Simulation summary

HgCd₄S₄Te (space group #44) was studied in HISS, where its calculated E_g (direct) equals 1.439 eV. Within BEEF-vdW, Fe2IrZn (space group Cmmm) is found to have a DOS near E_F (about ±0.4 eV) of 0.839 states/eV per atom, an electron spin polarization in an energy window around E_F of -24.01 % and a largest atomic spin magnetic moment of 2.437 μ_B. the Zn₄MgSe₅(100) surface (space group #82) (13.5 Å thick layer) was studied in BEEF-vdW, where its ionization potential (IP) equals 5.94 eV. Within hybrid DFT (HSE06), AlAu₃Sr₂ (space group #25) is found to have a DOS near E_F (about ±0.4 eV) of 0.470 states/eV per atom. Within hybrid DFT (HSE06), the AlAuS₂(101̄0) surface (space group #166) (10.2 Å thick layer) (remark: doubtful: the gap is so narrow that the bands may be crossed or inverted) is found to have a calculated E_g (direct) of 0.132 eV. Within DFT-LDA, Ru₂Nb₃Ta (space group #38) is found to have a heat of formation of -0.20 eV/atom. GaAl5SbAs5 (space group Pmm2) was studied in MACE-MPA-0 (machine-learned potential), where its volume per atom equals 24.3 A^3/atom. Within r²SCAN+D3(BJ), a selenium dopant on an iodine site (site 2 of 3) in Ti₂BrI₅ (space group #38) (on 1 of 20 sublattice sites) (remark: doubtful: the cells may differ in a second way, such as a distortion that only some of them made, so their differences needn't come from the stated change) is found to have a lattice parameter along the a axis of 6.381 Å and a ΔV_atom/V_atom of -3.016 %. WHfTiS6 (space group P312) was studied in DFT (PBEsol), where its DOS near E_F (about ±0.4 eV) equals 0.530 states/eV per atom, its electron spin polarization in an energy window around E_F equals 1.66 %, its largest atomic spin magnetic moment equals 0.550 μ_B and its ΔH_mix relative to WTi₂S₆ (P3̄1m) and WHf₂S₆ (P3̄1m) equals 1.399 meV/atom. Within hybrid DFT (HSE06), Si₃GeO₈ (space group #81) is found to have a median ħω of optical transitions of 15.01 eV and a ΔH_mix relative to SiO₂ (I4̄2d) and GeO₂ (I4̄2d) of 9.466 meV/atom. Within r²SCAN+rVV10, the neutral rubidium vacancy in PtRb₂H₄ (space group #136) (cell size N_atoms = 56) is found to have a total spin magnetic moment of the cell of 1 μ_B and a largest atomic spin magnetic moment of 0.084 μ_B. Within mBEEF, the In₂TeMoO₈(010) surface (space group #65) (3.5 Å thick layer) (remark: doubtful) is found to have an electron work function of 4.95 eV. the PtPS(001) surface (space group #198) (5.8 Å thick layer) was studied in DFT (r2SCAN), where its DOS near E_F (about ±0.2 eV) equals 0.386 states/eV per atom. Within DFT (PBEsol), Ti₂HfC₂N (space group #156) is found to have a volume per atom of 10.5 A^3/atom. Within hybrid DFT (HSE06), neutral silver on the indium site (site 1 of 2) in In₃AgAu₁₂ (space group #38) (cell size N_atoms = 32) is found to have a DOS near E_F (about ±0.4 eV) of 0.256 states/eV per atom. Within DFT (PBEsol), CaSrBa₂S₄ (space group #10) is found to have a directional harmonic mean hole mass ⟨1/m_h*⟩⁻¹ of 0.548 m₀, a Voigt–Reuss–Hill shear modulus of 30.04 GPa, an isotropic Young's modulus in the Voigt–Reuss–Hill (VRH) scheme of 75.29 GPa, a highest Γ-point phonon frequency of the simulation cell of 247.2 cm-1, a ν_H of 0.253 and a polycrystalline longitudinal sound velocity of 4.805 km s⁻¹. Within N12, the GaTi₂N(101̄0) surface (space group #194) (12.9 Å thick layer) is found to have a calculated band gap E_g of 0.00 eV. Within DFT (r2SCAN), Zr₈C₅N₃ (space group #166) is found to have a heat of formation of -1.45 eV/atom. The (001) surface of CmAs (space group Fm-3m) (8.7 Å film) was studied in DFT (r2SCAN), where its magnetic moment per atom equals 3.50 μ_B/atom. A platinum dopant on an iron site in iron trigallide (space group #136) (on 1 of 8 sublattice sites) was studied in DFT (r2SCAN) (remark: doubtful), where its lattice parameter along the a axis equals 6.240 Å, its unit cell dimension c equals 6.538 Å, its average bond length at the dopant site (9 nearest neighbors) equals 2.580 Å and its ΔV_atom/V_atom equals 2.447 %. Within DFT (PBEsol), a (101)-oriented film of Co₂Fe₆N (ca. 8 Å thick, in the ordered crystal's own setting, outermost Co sites occupied by Mn) is found to have a magnetic moment per atom of 2.06 μ_B/atom. Within DFT (r2SCAN), a rhodium dopant on a titanium site in geikielite (magnesium titanium trioxide) (space group #148) (on 1 of 8 sublattice sites) is found to have a lattice parameter along the a axis of 5.058 Å, a unit cell dimension c of 13.90 Å, an average bond length at the dopant site (6 nearest neighbors) of 2.004 Å and a ΔV_atom/V_atom of 0.270 %. A (110)-oriented film of AgAu₃Sc₂ (thickness ~12 Å, Zn replacing the outermost Ag atoms) was studied in DFT (r2SCAN), where its calculated band gap E_g equals 0.00 eV. the Pt₅YMg₄(101) surface (space group #123) (9.8 Å thick layer) was studied in DFT (r2SCAN), where its mean nearest-neighbour (NN) spacing equals 2.670 Å, its distance between the top and bottom atomic planes of the slab equals 8.775 Å and its smallest interatomic separation equals 2.564 Å. Within DFT-LDA, trigermanium tetranitride (space group #159) (remark: doubtful: it includes the strain energy of another functional's geometry) is found to have a heat of formation of -0.46 eV/atom. In experiments on Ge3N4 (phase not stated), the formation enthalpy is -15.1 kcal/mol (298 K). Within SCAN, MgRb₂Cl₂Br₂ (space group #139) (remark: doubtful: it includes the strain energy of another functional's geometry) is found to have a heat of formation of -2.15 eV/atom. potassium calcium bromide (space group #148) was studied in DFT (PBEsol), where its volume per atom equals 35.3 A^3/atom. Within MGGAC, GaCoGe (space group #62) is found to have a DOS near E_F (about ±0.4 eV) of 0.556 states/eV per atom. A neutral Nb-on-Sn antisite in K2NbSnO6 (space group Fm-3m) (40-atom cell, from the pure elements) was studied in DFT (PBEsol), where its formation enthalpy equals -5.99 eV. CsNiC2N2Br (space group I4/mmm) was studied in r²SCANh, where its volume per atom equals 21.0 A^3/atom. BeZnHg3Te5 (space group Pm) was studied in DFT (PBEsol), where its reflectivity at 589 nm equals 38.98 %, its refractive index at a wavelength of 589 nm equals 3.588, its extinction coefficient κ (λ = 589 nm) equals 1.572, its refractive index at a wavelength of 193 nm equals 1.184 and its extinction coefficient κ (λ = 193 nm) equals 2.217. the Al₂Cs₂P₂S(110) surface (space group #12) (11.2 Å thick layer) was studied in DFT (PBEsol), where its surface formation energy equals 0.39 J/m².